Computed values

When an unsupported (111) nanosheet comprising 5 cationic layers of orthorhombic Pca21-HfO2 (polar axis c, with 1 × (F⁻ added on the positive face and H⁺ added on the negative face) per 45 Å² cell) is calculated with one-shot HSE06 on r2SCAN+rVV10 orbitals and geometries (remark: not checked against measurements; sensitive to the arrangement of H; the k-mesh can miss a band edge), the electron affinity (EA) based on the bulk conduction band edge, on the face with positive polarisation charge is 2.47 eV and the EA (bulk band edge, negative polar face) is 1.04 eV. We ran one-shot HSE06 on r2SCAN+rVV10 orbitals and geometries on a free-standing ZrO2 slab (parent phase: monoclinic P21/c, orientation: (-101), cation layers: 8) (with 3 × (O replaced by NH) on each face per 35 Å² cell) (remark: not checked against measurements; sensitive to the arrangement of H; the k-mesh can miss a band edge) and found that its electron affinity from the bulk CBM, averaged over both surfaces is 0.89 eV. When a slab model of the antipolar orthorhombic Pbca Hf0.5Zr0.5O2 (100) surface (free-standing, 7 cation layers) (indexed on a 10.0 × 5.2 × 5.1 Å cell, Hf and Zr in alternate planes, bare) is calculated with r2SCAN+rVV10 (remark: not checked against measurements; the k-mesh can miss a band edge), the electron affinity χ referenced to the bulk CBM on the side with the higher vacuum level is 3.43 eV and the electron affinity measured from the bulk E_C to the lower of the two surface vacuum levels is 3.30 eV.